Simulation summary

| crystal | space group | method | wavelength (dip in reflectance) [nm] | reflectance (dip in reflectance) [%] |
|---|---|---|---|---|
| tetragonal AuMo2Hf3 | P4/mmm | r2SCAN | 500 | 41 |
| tetragonal BiPtSr | I41md | r²SCAN+rVV10 | 490 | 37 |
| cubic Cu6LuO8 | Fm-3m | r2SCAN | 540 | 19 |
| orthorhombic AgBa2GeSi2 | Fmmm | r2SCAN | 460 | 39 |